First-principles data

Mn3GeC in Pm-3m, cubic, Sn_Ge, 1 out of 7
functional: DFT (r2SCAN)
remark: doubtful
substitution energy: 0.1 eV

WMo2VTe8 in P-6m2, hexagonal, Cr_W, 1 out of 4
functional: MACE-MPA-0 (machine-learned potential)
remark: doubtful: it includes the strain energy of another functional's geometry
substitution energy: 0.6 eV

Ba3SrNb2O9 in P-3m1, Na substituting for Ba (12-fold site), 1 in 9
functional: PET-OMat-S (machine-learned potential)
remark: doubtful: the cell's symmetry or starting geometry may have kept it from a lower structure
substitution energy: 3.9 eV

U2Ir2In in P4/mbm, tetragonal, Cd_In, 1 out of 6
functional: PET-OMat-S (machine-learned potential)
substitution energy: 0.5 eV

ordered ZnS0.5Se0.5 in Pm, monoclinic, P_Se (site 2 of 4), 1 out of 8
functional: DFT (r2SCAN)
substitution energy: 2.1 eV

LaNi2O4 in C2/c, Y substituting for La, 1 in 4
functional: N12
remark: doubtful: it includes the strain energy of another functional's geometry
substitution energy: -0.2 eV

TiIrGe in P63/mmc, Zr substituting for Ti, 1 in 12
functional: DFT (r2SCAN)
substitution energy: -0.1 eV

ordered Cd0.5Zn0.5Se0.75Te0.25 in Cm, monoclinic, Br_Se (site 1 of 6), 1 out of 12
functional: DFT (r2SCAN)
substitution energy: 1.1 eV